First-principles data

Within rev-vdW-DF2, Al in place of one Ru atom 4.2 Å below the Al/Ru-terminated RuAl(110) surface (remark: this method missed its lab check on pure metals) is found to have a ΔE_sub (Al from Al(s), Ru to Ru(s)) of 0.30 eV.
Within HSE06 on r2SCAN+rVV10 geometries, Ca3Hf2O7 (space group Cmc21) is found to have a computed E_gap of 6.2 eV.
Within r2SCAN+rVV10, pristine MgO(100) after adsorption of 2.8 HF/nm² (cell area 1.41 nm²) (remark: a rebuilt layer, which a real surface needn't reach; from a provisional projection) is found to have an average ICOHP of the F-Mg bonds for added F coordinated to 2 Mg of -1.46 eV and a mean BO(F–Mg) by ICOBI, added F bonded to 2 Mg of 0.13.
gaseous FeF2(CO)2 (name: dicarbonyldifluoroiron) was studied in PBE0-D3(BJ)//ωB97X-D3(BJ) (remark: not checked against measurements), where its vertical IP equals 9.38 eV and its EA_vert equals 0.90 eV.
L10 TiAl(111) with a flat, clean surface (simulation cell covering 111 Å² of surface) was studied in LAK + Boltzmann transport (remark: the same calculation in r2SCAN missed its lab check on pure metals), where its 1 − p, with p the Fuchs specularity parameter (0 for specular reflection) equals 0.808, its thickness-normalized surface resistivity contribution, Δρ·t per surface, thick film, current-direction average equals 14.72 μΩ cm nm, its resistivity size-effect coefficient per surface, Δρ × t, thick-film limit, transport along [1-10] equals 12.17 μΩ cm nm, its resistivity size-effect coefficient per surface, Δρ × t, thick-film limit, transport along [11-2] equals 17.26 μΩ cm nm, its surface diffuseness 1 − p of the unrelaxed structure (0 = fully specular) equals 0.780 and its resistivity increase due to surface scattering times film thickness, per surface, for thick films with specularity set to zero equals 18.22 μΩ cm nm.
partially Cl-substituted Si(111):H (one H per top Si atom, 5.2 H nm⁻² exchanged for Cl) (cell area 1.15 nm²) was studied in rev-vdW-DF2//r2SCAN+rVV10 (remark: r2SCAN+rVV10 missed its lab check on level shifts), where its vacuum level shift relative to the unmodified surface, referenced to the electrostatic potential deep in the slab equals 0.86 eV.
polar orthorhombic Hf0.5Zr0.5O2 (space group Pca2_1) with 3.12% of the cations replaced by Al and 1.56% of the anions replaced by F (cell relaxed to zero stress, single Zr16Hf15AlO63F SQS, lowest-energy polarization inversion path found with no imposed uniformity, 32 f.u.) was studied in r2SCAN+rVV10, where its volume per cation site at the transition state equals 33.49 Å^3 and its computed E_gap (at the transition state) equals 4.8 eV.
Within r2SCAN+rVV10//rev-vdW-DF2, NH3 adsorbed on Ru(0001) precovered with 5.9 N per nm² (1.02 nm² cell) (remark: the same calculation in rev-vdW-DF2 missed its lab check on clean surfaces) is found to have an E_ads (negative if bound) of -1.69 eV and a weakening of adsorption relative to the clean surface (positive if weaker) of -0.38 eV.